First-principles data

r2SCAN gives Bi replacing Cu (Bi_Cu) (site 2 of 2) in Ba1 Cu3 O4 (Cmmm) (1 in every 12 substituted) (remark: doubtful: the moment doesn't fit the electron count, so bands are partly filled on this k-mesh) a net magnetic moment of the simulation cell (spin only) of 3.6 Bohr magnetons and a maximum spin magnetic moment on a single atom of 0.557 Bohr magnetons.
r2SCAN gives a neutral Ba vacancy in BaTiV2O8 (C2/m) (48-atom cell) a net magnetic moment of the simulation cell (spin only) of 2 Bohr magnetons and a maximum spin magnetic moment on a single atom of 0.152 Bohr magnetons.
r2SCAN gives Cr substituting for Ru in L12 NbRu3 (Pm-3m) (1 in 24) (remark: doubtful) a net magnetic moment of the simulation cell (spin only) of 2.212 Bohr magnetons.
PBEsol gives F replacing O (F_O) (next to 1 Cr) in Cr1 In2 O8 Sb1 (Cmmm) (1 in every 16 substituted) a net magnetic moment of the simulation cell (spin only) of 3 Bohr magnetons and a maximum spin magnetic moment on a single atom of 1.308 Bohr magnetons.
r²SCAN+D3(BJ)-ATM gives a neutral Al vacancy (V_Al) in Al2 As3 In1 (Cmc21) (36-atom supercell) (remark: doubtful: the moment doesn't fit the electron count, so bands are partly filled on this k-mesh) a net magnetic moment of the simulation cell (spin only) of 1.222 Bohr magnetons and a maximum spin magnetic moment on a single atom of 0.341 Bohr magnetons.
r²SCAN+D3(BJ) gives P replacing Se (P_Se) (site 2 of 2) in Pt1 S8 Se2 Sn4 (Cm) (1 in every 4 substituted) a net magnetic moment of the simulation cell (spin only) of 1 Bohr magnetons and a maximum spin magnetic moment on a single atom of 0.403 Bohr magnetons.
r2SCAN gives Sr substituting for Rb in Rb2Ag2HfS4 (C222) (1 in 8) (remark: doubtful) a net magnetic moment of the simulation cell (spin only) of 0.244 Bohr magnetons and a maximum spin magnetic moment on a single atom of 0.024 Bohr magnetons.
PBEsol predicts that Cr replacing Zn (Cr_Zn) in chalcopyrite zinc germanium phosphide (1 in every 8 substituted) has a net magnetic moment of the simulation cell (spin only) of 4 Bohr magnetons and a maximum spin magnetic moment on a single atom of 2.910 Bohr magnetons.
PBEsol gives a neutral As vacancy (V_As) (site 2 of 2) in As1 Cl2 Hg2 (C2/m) (40-atom supercell) (remark: doubtful) a net magnetic moment of the simulation cell (spin only) of 0.334 Bohr magnetons and a maximum spin magnetic moment on a single atom of 0.028 Bohr magnetons.
mBEEF gives S replacing P (S_P) in a sheet of Cr1 O5 P1 (1 in every 4 substituted) a net magnetic moment of the simulation cell (spin only) of 5 Bohr magnetons and a maximum spin magnetic moment on a single atom of 1.372 Bohr magnetons.
TM gives Ge replacing In (Ge_In) in Al1 Cu2 In1 Te4 (I-4) (1 in every 5 substituted) (remark: doubtful: the k-mesh, or the interpolation on it, may be too coarse) a net magnetic moment of the simulation cell (spin only) of 0.248 Bohr magnetons and a maximum spin magnetic moment on a single atom of 0.025 Bohr magnetons.
rVV10 gives Nb replacing Pt (Nb_Pt) in 1T-platinum disulfide (1 in every 9 substituted) (remark: doubtful) a net magnetic moment of the simulation cell (spin only) of 0.000 Bohr magnetons and a maximum spin magnetic moment on a single atom of 0.000 Bohr magnetons.
r2SCAN predicts that Sn replacing P (Sn_P) (site 2 of 2) in In3 P1 Sb2 (P3m1) (1 in every 6 substituted) (remark: doubtful: the moment doesn't fit the electron count, so bands are partly filled on this k-mesh) has a net magnetic moment of the simulation cell (spin only) of 0.556 Bohr magnetons and a maximum spin magnetic moment on a single atom of 0.076 Bohr magnetons.
PBEsol gives neutral interstitial O (O_i) in Ba1 Mn1 O6 Pt1 (P312) (27-atom supercell) a net magnetic moment of the simulation cell (spin only) of 5 Bohr magnetons and a maximum spin magnetic moment on a single atom of 1.772 Bohr magnetons.
PBEsol gives Ti replacing Ge (Ti_Ge) in GST124 (GeSb2Te4) (R3m) (1 in every 7 substituted) (remark: doubtful: the run may have ended in a false, metastable or unconverged electronic or spin state) a net magnetic moment of the simulation cell (spin only) of 0.000 Bohr magnetons and a maximum spin magnetic moment on a single atom of 0.000 Bohr magnetons.
r²SCAN+rVV10 predicts that a neutral F vacancy in TlGaF6 (R-3) (32-atom cell) has a net magnetic moment of the simulation cell (spin only) of 1 Bohr magnetons and a maximum spin magnetic moment on a single atom of 0.270 Bohr magnetons.
PBEsol gives Li replacing In (Li_In) in IGZO (InGaZnO4) (R3m) (1 in every 4 substituted) a net magnetic moment of the simulation cell (spin only) of 2 Bohr magnetons.
HISS predicts that Mn replacing Cu (Mn_Cu) (site 1 of 2) in famatinite (Cu3SbS4) (1 in every 12 substituted) has a net magnetic moment of the simulation cell (spin only) of 4.175 Bohr magnetons and a maximum spin magnetic moment on a single atom of 4.424 Bohr magnetons.
r2SCAN gives a neutral Si vacancy (V_Si) (site 3 of 8) in Ge1 Si8 Sn3 (P3m1) (48-atom supercell) (remark: doubtful) a net magnetic moment of the simulation cell (spin only) of 0.222 Bohr magnetons and a maximum spin magnetic moment on a single atom of 0.071 Bohr magnetons.
MGGAC gives Ni replacing Cu (Ni_Cu) (site 2 of 2) in kesterite copper zinc germanium sulfide (I-4) (doped with 25% nickel) a net magnetic moment of the simulation cell (spin only) of 0.999 Bohr magnetons and a maximum spin magnetic moment on a single atom of 0.923 Bohr magnetons.
PBEsol gives a neutral In vacancy (V_In) (site 1 of 2) in Ga1 In1 N2 (Cc) (32-atom supercell) a net magnetic moment of the simulation cell (spin only) of 2.992 Bohr magnetons and a maximum spin magnetic moment on a single atom of 0.512 Bohr magnetons.
LDA predicts that Bi replacing Te (Bi_Te) in In1 Na1 Se1 Te1 (Cc) (1 in every 8 substituted) has a net magnetic moment of the simulation cell (spin only) of 1 Bohr magnetons and a maximum spin magnetic moment on a single atom of 0.667 Bohr magnetons.
PBEsol predicts that N substituting for O in CoB2SnO6 (R-3) (1 in 18) has a net magnetic moment of the simulation cell (spin only) of 8 Bohr magnetons and a maximum spin magnetic moment on a single atom of 2.588 Bohr magnetons.
r2SCAN gives C replacing O (C_O) (site 1 of 4) in orthorhombic lanthanum tantalate (doped with 6.25% carbon) a net magnetic moment of the simulation cell (spin only) of 2 Bohr magnetons and a maximum spin magnetic moment on a single atom of 1.068 Bohr magnetons.
PBEsol gives Si substituting for As (7-fold site) in CaAs2 (Pnma) (1 in 16) (remark: doubtful) a net magnetic moment of the simulation cell (spin only) of 0.406 Bohr magnetons and a maximum spin magnetic moment on a single atom of 0.051 Bohr magnetons.
PBEsol gives B substituting for C in Rb2CN2 (C2/m) (1 in 7) a net magnetic moment of the simulation cell (spin only) of 1 Bohr magnetons and a maximum spin magnetic moment on a single atom of 0.232 Bohr magnetons.
r²SCAN-L predicts that Si replacing P (Si_P) (site 2 of 2) in Cu3 O8 P2 (R3) (1 in every 4 substituted) (remark: not the ground state) has a net magnetic moment of the simulation cell (spin only) of 5 Bohr magnetons and a maximum spin magnetic moment on a single atom of 0.615 Bohr magnetons.
r²SCAN+D4 predicts that In12Ga3Si2N13 (C2) (far pair) has a net magnetic moment of the simulation cell (spin only) of 2 Bohr magnetons, a maximum spin magnetic moment on a single atom of 0.246 Bohr magnetons and an E_int of the pair (< 0 for attraction) of -0.603 eV.
PBEsol gives a neutral Ga vacancy (V_Ga) (next to 1 In, 2 Se and 1 Te) in a sheet of Ga1 In2 Se2 Te1 (36-atom supercell) (remark: doubtful) a net magnetic moment of the simulation cell (spin only) of 0.499 Bohr magnetons and a maximum spin magnetic moment on a single atom of 0.071 Bohr magnetons.
r2SCAN predicts that Mg replacing P (Mg_P) in a sheet of Ag1 P2 S6 V1 (1 in every 4 substituted) (remark: not the ground state) has a net magnetic moment of the simulation cell (spin only) of 2.998 Bohr magnetons and a maximum spin magnetic moment on a single atom of 1.677 Bohr magnetons.
PBEsol gives Bi substituting for Te in Cd3S2Te (Fdd2) (1 in 4) (remark: doubtful) a net magnetic moment of the simulation cell (spin only) of 0.296 Bohr magnetons and a maximum spin magnetic moment on a single atom of 0.080 Bohr magnetons.
r²SCAN-L gives a neutral Sc vacancy (V_Sc) (site 1 of 2) in Al1 N2 Sc1 (P2/m) (24-atom supercell) (remark: doubtful: the moment doesn't fit the electron count, so bands are partly filled on this k-mesh) a net magnetic moment of the simulation cell (spin only) of 2.37 Bohr magnetons and a maximum spin magnetic moment on a single atom of 0.296 Bohr magnetons.